{"compound": "monoclinic Ag2InGaO4 (silver indium gallium oxide)", "space_group": "P2/c", "system": "2 + 2 superlattice", "method": "HSE06", "mean distance from In to its 6 nearest neighbours [Å]": 2.168, "mean distance from Ga to its 6 nearest neighbours [Å]": 2.019}